Simulation summary

SCAN gives full-Heusler Fe2TiGe in Fm-3m (using the TiFe2Si cell parameters) a maximum local spin moment of 0.000 Bohr magnetons.
TASK gives GdGaO3 (gadolinium orthogallate) in R-3c (using the GdAlO3 cell parameters) a maximum local spin moment of 6.752 Bohr magnetons.